Computed values

Formula	Symmetry	Method	Result	experiment
monoclinic ordered Cs₀.₅Li₀.₅Ni₃SbO₆	#12	r²SCAN+U	enthalpy of formation -1.50 eV atom⁻¹	-
orthorhombic PdZrO₄	#65	r2SCAN	mean atomic volume 11.8 Å^3/atom	-
cubic CaZn₄S₅	#198	r²SCAN+rVV10	magnetic moment per atom 0.00 μ_B/atom	-
tetragonal Hf₁₁MoN₁₆	#81	r²SCANh	theoretical band gap including spin-orbit coupling 0.64 eV; ρ 12.79 g/cm^3; formation energy ΔE_cp relative to the most competing phases 164 meV per atom	-
triclinic Ca₁₆Si₃Sb₂Te₇	#1	r²SCAN+rVV10	magnetic moment per atom 0.00 μ_B/atom	-
Li4Mg2SiTe2	P-3m1	r2SCAN	mean atomic volume 22.3 Å^3/atom	-
orthorhombic GeSe (germanium(II) selenide)	#62	LDA	ρ 5.65 g/cm^3; formation energy ΔE_cp relative to the most competing phases 7 meV per atom; DOS(E_F) 0.01 per eV per atom	GeSe (orthorhombic, Pnma): density 5.6 g/cm³ (298 K)
Ca4TiGe3O12	R-3	r2SCAN	shear modulus of elasticity 69 GPa; Young modulus 179 GPa	-